DFT results

compound  space group  theory  result
P2RaZn2  I4/mmm  r2SCAN  n-type DOS effective mass 0.35 mₑ; conduction-band effective DOS at 300 K 5.3e+18 per cm³; energy offset of the second conduction band from the first 0.89 eV; hole mass 0.47 mₑ; hole density-of-states effective mass 0.55 mₑ; effective density of states at the valence band edge at 300 K 1e+19 per cm³
Tl2HgPaI6  R3  r2SCAN+rVV10  n-type DOS effective mass 13 mₑ; conduction-band effective DOS at 300 K 1.2e+21 per cm³; energy separation to the next conduction band of the same spin 0.00 eV; energy offset to the CBM of the other spin channel 0.51 eV; hole density-of-states effective mass 17 mₑ; effective density of states at the valence band edge at 300 K 1.8e+21 per cm³
Cu7MgO20Y8  P1  r2SCAN  n-type DOS effective mass 6.9 mₑ; conduction-band effective DOS at 300 K 4.6e+20 per cm³; energy separation to the next conduction band of the same spin 0.30 eV; energy offset to the CBM of the other spin channel 0.32 eV; hole mass 13 mₑ; hole density-of-states effective mass 7.2 mₑ
hexagonal Cs2NaFeF6  R-3m  r2SCAN+U  n-type DOS effective mass 25 mₑ; conduction-band effective DOS at 300 K 3.1e+21 per cm³; energy separation to the next conduction band of the same spin 0.02 eV; energy offset to the CBM of the other spin channel 0.10 eV; hole density-of-states effective mass 25 mₑ; effective density of states at the valence band edge at 300 K 3.1e+21 per cm³
TbPaGe2O8  I-4m2  r2SCAN  n-type DOS effective mass 30 mₑ; conduction-band effective DOS at 300 K 4.1e+21 per cm³; energy offset of the second conduction band from the first 0.00 eV; hole mass 1.8 mₑ; hole density-of-states effective mass 10 mₑ; effective density of states at the valence band edge at 300 K 8.1e+20 per cm³
Ba2BrO3Sc  P4/nmm  r2SCAN  n-type DOS effective mass 0.82 mₑ; conduction-band effective DOS at 300 K 1.9e+19 per cm³; energy offset of the second conduction band from the first 0.42 eV; hole mass 2.6 mₑ; hole density-of-states effective mass 4.5 mₑ; effective density of states at the valence band edge at 300 K 2.4e+20 per cm³
CH3ON5  Cc  r2SCAN+rVV10  n-type DOS effective mass 4.8 mₑ; conduction-band effective DOS at 300 K 2.7e+20 per cm³; energy offset of the second conduction band from the first 0.00 eV; hole mass 9.5 mₑ; hole density-of-states effective mass 8.5 mₑ; effective density of states at the valence band edge at 300 K 6.2e+20 per cm³
Li4N6Sn2Sr3  C2/m  r2SCAN  n-type DOS effective mass 0.27 mₑ; conduction-band effective DOS at 300 K 3.6e+18 per cm³; energy offset of the second conduction band from the first 1.84 eV; hole mass 1.4 mₑ; hole density-of-states effective mass 4.4 mₑ; effective density of states at the valence band edge at 300 K 2.3e+20 per cm³
Cl3O12Y  P63/m  r2SCAN  n-type DOS effective mass 3.8 mₑ; conduction-band effective DOS at 300 K 1.9e+20 per cm³; energy offset of the second conduction band from the first 0.02 eV; hole mass 27 mₑ; hole density-of-states effective mass 32 mₑ; effective density of states at the valence band edge at 300 K 4.5e+21 per cm³
BiMgSbSr2  Cmc21  r2SCAN+rVV10  n-type DOS effective mass 0.42 mₑ; conduction-band effective DOS at 300 K 6.9e+18 per cm³; energy offset of the second conduction band from the first 0.83 eV; hole mass 0.65 mₑ; hole density-of-states effective mass 1.3 mₑ; effective density of states at the valence band edge at 300 K 3.6e+19 per cm³
Sr2YbOsO6  P21/c  r2SCAN  n-type DOS effective mass 8.4 mₑ; conduction-band effective DOS at 300 K 6.1e+20 per cm³; energy separation to the next conduction band of the same spin 0.62 eV; hole mass 3.7 mₑ; hole density-of-states effective mass 4.9 mₑ; effective density of states at the valence band edge at 300 K 2.7e+20 per cm³
IrAsTe  P213  r2SCAN  n-type DOS effective mass 1.0 mₑ; conduction-band effective DOS at 300 K 2.7e+19 per cm³; energy offset of the second conduction band from the first 0.38 eV; hole mass 0.37 mₑ; hole density-of-states effective mass 2.0 mₑ; effective density of states at the valence band edge at 300 K 7.2e+19 per cm³
EuFMnSb  P4/nmm  r2SCAN  n-type DOS effective mass 2.0 mₑ; conduction-band effective DOS at 300 K 7e+19 per cm³; energy separation to the next conduction band of the same spin 0.08 eV; hole density-of-states effective mass 33 mₑ; effective density of states at the valence band edge at 300 K 4.7e+21 per cm³; separation of the two highest valence bands in the VBM spin channel 0.00 eV
Nd4Zr3TiO14  R-3m  r2SCAN  n-type DOS effective mass 2.6 mₑ; conduction-band effective DOS at 300 K 1e+20 per cm³; energy offset of the second conduction band from the first 0.17 eV; hole mass 1.4 mₑ; hole density-of-states effective mass 1.8 mₑ; effective density of states at the valence band edge at 300 K 5.9e+19 per cm³
CeMgI6  P-31m  r2SCAN+rVV10  n-type DOS effective mass 32 mₑ; conduction-band effective DOS at 300 K 4.5e+21 per cm³; energy offset of the second conduction band from the first 0.11 eV; hole mass 1.3 mₑ; hole density-of-states effective mass 1.9 mₑ; effective density of states at the valence band edge at 300 K 6.7e+19 per cm³
NaAcMo2O8  I-4  r2SCAN  n-type DOS effective mass 3.9 mₑ; conduction-band effective DOS at 300 K 1.9e+20 per cm³; energy offset of the second conduction band from the first 0.13 eV; hole mass 3.8 mₑ; hole density-of-states effective mass 8.7 mₑ; effective density of states at the valence band edge at 300 K 6.4e+20 per cm³
Cl2GeI2Tl2  I4/mmm  r2SCAN+rVV10  n-type DOS effective mass 0.82 mₑ; conduction-band effective DOS at 300 K 1.9e+19 per cm³; energy offset of the second conduction band from the first 0.00 eV; hole mass 0.20 mₑ; hole density-of-states effective mass 0.46 mₑ; effective density of states at the valence band edge at 300 K 7.9e+18 per cm³
Cs2PtCl4 (cesium tetrachloroplatinate(II))  P4/mmm  r2SCAN+rVV10  n-type DOS effective mass 2.0 mₑ; conduction-band effective DOS at 300 K 7.1e+19 per cm³; energy offset of the second conduction band from the first 2.68 eV; hole mass 16 mₑ; hole density-of-states effective mass 17 mₑ; effective density of states at the valence band edge at 300 K 1.8e+21 per cm³
CH5ClN6  P21/c  r2SCAN+rVV10  n-type DOS effective mass 4.4 mₑ; conduction-band effective DOS at 300 K 2.3e+20 per cm³; energy offset of the second conduction band from the first 0.00 eV; hole mass 6.3 mₑ; hole density-of-states effective mass 8.1 mₑ; effective density of states at the valence band edge at 300 K 5.8e+20 per cm³
C16H13Cl2N3S  C2/c  r2SCAN+rVV10  n-type DOS effective mass 5.2 mₑ; conduction-band effective DOS at 300 K 2.9e+20 per cm³; energy offset of the second conduction band from the first 0.09 eV; hole density-of-states effective mass 19 mₑ; effective density of states at the valence band edge at 300 K 2.1e+21 per cm³; energy separation between the two highest valence bands 0.00 eV
AgCaPaS4  Imma  r2SCAN+rVV10  n-type DOS effective mass 6.5 mₑ; conduction-band effective DOS at 300 K 4.1e+20 per cm³; energy offset of the second conduction band from the first 0.05 eV; hole mass 3.0 mₑ; hole density-of-states effective mass 4.8 mₑ; effective density of states at the valence band edge at 300 K 2.6e+20 per cm³
NaLiPaS3  P21/m  r2SCAN  n-type DOS effective mass 9.4 mₑ; conduction-band effective DOS at 300 K 7.2e+20 per cm³; energy separation to the next conduction band of the same spin 0.05 eV; hole density-of-states effective mass 23 mₑ; effective density of states at the valence band edge at 300 K 2.8e+21 per cm³; separation of the two highest valence bands in the VBM spin channel 0.06 eV
Cr5GaS8  Cm  r2SCAN  n-type DOS effective mass 6.3 mₑ; conduction-band effective DOS at 300 K 4e+20 per cm³; energy separation to the next conduction band of the same spin 0.01 eV; hole mass 3.2 mₑ; hole density-of-states effective mass 3.2 mₑ; effective density of states at the valence band edge at 300 K 1.4e+20 per cm³
C14H26Cu2N4O10  P-1  r2SCAN+rVV10  n-type DOS effective mass 5.7 mₑ; conduction-band effective DOS at 300 K 3.4e+20 per cm³; energy separation to the next conduction band of the same spin 0.16 eV; energy offset to the CBM of the other spin channel 0.63 eV; hole mass 3.8 mₑ; hole density-of-states effective mass 5.5 mₑ